Simulation summary

PBEsol+DMFT run on HgPbMn2Te4 [No. 12], on the lattice of HgPbZn2Te4 finished: calculated energy gap = 0.00 eV
r2SCAN meta-GGA run on ordered Ge2.5Si2.5C2 [No. 160] finished: volume per atom = 15.3 A^3/atom
HSE06 hybrid DFT run on VCu3 [No. 225] finished: density of states within about 0.2 eV of the Fermi energy = 0.372 states/eV per atom, ⟨vF⟩ = 3.997 10⁵ m/s, G_VRH = 56.23 GPa, VRH Young's modulus = 150.8 GPa, single-crystal elastic constant C11 = 181.1 GPa, single-crystal elastic constant C12 = 146.7 GPa
r2SCAN+D3(BJ) run on ZrTiSe2Te2 [No. 156], at 1.5 GPa finished: volume per atom = 25.3 A^3/atom
MACE-MPA-0 (machine-learned potential) run on LaTiZr6 [No. 187] finished: single-crystal elastic constant C44 = 23.13 GPa, Hill-averaged Poisson ratio = 0.376, speed of sound (longitudinal, polycrystalline) = 3.940 km/s, aggregate shear-wave velocity VS = 1.758 km/s, θD from elastic constants = 205.8 K
HISS run on PuCl3 [No. 194] finished: maximum spin magnetic moment on a single atom = 4.775 μB
HSE06 hybrid DFT run on CrPt9Ag2 [No. 123], no spin finished: density of states within about 0.4 eV of the Fermi energy = 0.765 states/eV per atom
B3LYP run on KAu2P [No. 122], +1.5% biaxial strain in the (001) plane, other dimensions held finished: calculated minimum direct energy gap = 1.876 eV
revTPSS run on Ir3NiCu2 [No. 99], on the lattice of Co3NiCu2 finished: density of states within about 0.2 eV of the Fermi energy = 0.735 states/eV per atom
MACE-MPA-0 (machine-learned potential) run on Cr2TaZrC4 [P2/m] (remark: not the ground state) finished: formation energy from the elements = -0.28 eV per atom
GAM run on Ba5CuZn4 [P4/mmm] finished: density of states within about 0.2 eV of the Fermi energy = 0.971 states/eV per atom
revTPSS run on Ti4FeC2N3 [No. 160] finished: optical reflectance for 589 nm light = 49.14 %, refractive index at a wavelength of 589 nm = 3.319, imaginary part of the refractive index at 589 nm = 2.730, refractive index at a wavelength of 193 nm = 1.895, imaginary part of the refractive index at 193 nm = 2.117